Computed values

Crystal  Space group  Case  Method  Remark  Result
ZrSiC2 (11-20) surface  P3m1  5.0 Å thick layer  PET-OMAD-S (machine-learned potential)  -  surface energy 1.66 J/m2
Y3TiO6  P-62m  O-site P (next to 2 Ti), 16.7% P-doped  DFT (PBEsol)  -  density of states within about 0.4 eV of the Fermi level 0.009 states/eV per atom; net spin moment of the cell 0.000 μB; largest spin moment on one atom 0.000 μB
Mg5S3Se2 (0 1 0) surface  Cm  6.1 Å thick layer  DFT (PBE)  -  electron affinity 3.12 eV
Ti3CN2 (0 0 1) surface  I4/mmm  12.7 Å thick layer  DFT (PBEsol)  -  work function 3.04 eV
alpha-strontium disilicide (0 0 1) surface  -  6.5 Å thick layer  HSE06 hybrid DFT  -  work function 3.59 eV
Hf4TaS6Te4  P-3m1  neutral S interstitial, 45-atom cell  rVV10  -  density of states within about 0.4 eV of the Fermi level 0.439 states/eV per atom
Na2H8AsPO10  Pm  -  DFT (PBE)  doubtful: it includes the strain energy of another functional's geometry  formation energy -1.40 eV/atom
NbSTe  R3m  -  rev-vdW-DF2  -  density of states within about 0.2 eV of the Fermi level 1.058 states/eV per atom; mean Fermi velocity 1.925 10⁵ m/s